{"compound": "Ba2ZnTeO6(111) surface", "space_group": "No. 225", "system": "terminated by a half-occupied layer of Zn over BaO3, from the bulk band edges", "method": "DFT (r2SCAN)", "E_vac − E_CBM [eV]": 3.47}
{"compound": "Mg2Si2As3P(30-1) surface", "space_group": "No. 5", "system": "terminated by As over Mg2Si2AsP, from the bulk band edges", "method": "DFT (r2SCAN)", "E_vac − E_CBM [eV]": 3.99}
{"compound": "AgC2S2O6F6(001) surface", "space_group": "No. 2", "system": "terminated by 2 F over F, from the bulk band edges", "method": "r2SCAN+rVV10", "E_vac − E_CBM [eV]": 6.61}
{"compound": "ZnIn2SnAs4(110) surface", "space_group": "No. 121", "system": "terminated by ZnSnAs2 over As, from the bulk band edges", "method": "r2SCAN+rVV10", "E_vac − E_CBM [eV]": 4.92}
{"compound": "La5O2NS4(001) surface", "space_group": "No. 12", "system": "terminated by a half-occupied layer of S over S and La, from the bulk band edges", "method": "DFT (r2SCAN)", "E_vac − E_CBM [eV]": 3.86}
{"compound": "MgHgTe2(01-18) surface", "space_group": "No. 160", "system": "terminated by MgTe (out of MgHgTe2) over MgHgTe2, from the bulk band edges", "method": "r2SCAN+rVV10", "E_vac − E_CBM [eV]": 5.02}
{"compound": "SrAs(10-11) surface", "space_group": "No. 189", "system": "terminated by a half-occupied layer of Sr over As, from the bulk band edges", "method": "r2SCAN+rVV10", "E_vac − E_CBM [eV]": 2.48}
{"compound": "Sr5Al2As6", "space_group": "Pbam", "system": "(110) surface, ending in half a plane of Sr over Al, from the bulk band edges", "method": "hybrid DFT (HSE06)", "E_vac − E_CBM [eV]": 2.59}
{"compound": "BaCaGa4O8(010) surface", "space_group": "No. 44", "system": "terminated by BaCaO2 over Ga2O3, from the bulk band edges", "method": "hybrid DFT (HSE06)", "E_vac − E_CBM [eV]": 1.08}
{"compound": "YRuO4(001) surface", "space_group": "No. 14", "system": "terminated by RuO over O, from the bulk band edges", "method": "hybrid DFT (HSE06)", "E_vac − E_CBM [eV]": 5.13}
{"compound": "MoO3(11-20) surface", "space_group": "No. 161", "system": "terminated by a half-occupied layer of O over a half-occupied layer of O and O, from the bulk band edges", "measured": "MoO3 (Pnma): electron affinity 6.4 eV", "method": "hybrid DFT (HSE06)", "E_vac − E_CBM [eV]": 6.00}
{"compound": "PtGeSeS2", "space_group": "C2/m", "system": "(001) surface, ending in S over Ge, from the bulk band edges", "method": "r2SCAN+rVV10", "E_vac − E_CBM [eV]": 4.71}
{"compound": "FeP3O11", "space_group": "C2/c", "system": "(11-1) surface, ending in O over half a plane of O, O, P, half a plane of O, O, O and P, from the bulk band edges", "method": "r2SCAN+U", "E_vac − E_CBM [eV]": 7.04}
{"compound": "orthorhombic SrHfO3(010) surface", "space_group": "No. 62", "system": "terminated by O over Hf, from the bulk band edges", "method": "hybrid DFT (HSE06)", "E_vac − E_CBM [eV]": 0.84}
{"compound": "Ba3Ti2O7(250) surface", "space_group": "No. 42", "system": "terminated by BaO2 (out of Ba3Ti2O7) over BaTiO2 (out of Ba3Ti2O7), Ba2TiO5 (out of Ba3Ti2O7), Ba2Ti2O5 (out of Ba3Ti2O7) and Ba3Ti2O7, from the bulk band edges", "method": "DFT (r2SCAN)", "E_vac − E_CBM [eV]": 2.05}
{"compound": "SrAgAs(10-12) surface", "space_group": "No. 194", "system": "terminated by AgAs over 2 Sr, from the bulk band edges", "method": "hybrid DFT (HSE06)", "E_vac − E_CBM [eV]": 2.85}
{"compound": "SnGeO4(110) surface", "space_group": "No. 65", "system": "terminated by O over Sn, from the bulk band edges", "method": "DFT (r2SCAN)", "E_vac − E_CBM [eV]": 6.65}
{"compound": "Zr3SnO8", "space_group": "P-43m", "system": "(100) surface, ending in 2 O over ZrSn, from the bulk band edges", "method": "hybrid DFT (HSE06)", "E_vac − E_CBM [eV]": 2.83}
{"compound": "K4CdCl6", "space_group": "R-3c", "system": "(10-11) surface, ending in Cl over 2 K, from the bulk band edges", "method": "r2SCAN+rVV10", "E_vac − E_CBM [eV]": 1.52}
{"compound": "alpha-P3N5(20-1) surface", "space_group": "No. 15", "system": "terminated by a half-occupied layer of P over P and N, from the bulk band edges", "method": "DFT (r2SCAN)", "E_vac − E_CBM [eV]": 2.44}
{"compound": "Ni2SiO4(010) surface", "space_group": "No. 62", "system": "terminated by a half-occupied layer of Ni over O, from the bulk band edges", "method": "r2SCAN+U", "E_vac − E_CBM [eV]": 2.97}
{"compound": "Ba4HfTi3O12(100) surface", "space_group": "No. 107", "system": "terminated by Ba4O4 over HfTi3O8, from the bulk band edges", "method": "hybrid DFT (HSE06)", "E_vac − E_CBM [eV]": 0.25}
{"compound": "half-Heusler TiPtGe(100) surface", "system": "terminated by Pt over TiGe, from the bulk band edges", "method": "hybrid DFT (HSE06)", "E_vac − E_CBM [eV]": 3.66}
{"compound": "KCN(010) surface", "space_group": "No. 59", "system": "terminated by KCN over KCN, from the bulk band edges", "method": "hybrid DFT (HSE06)", "E_vac − E_CBM [eV]": 0.40}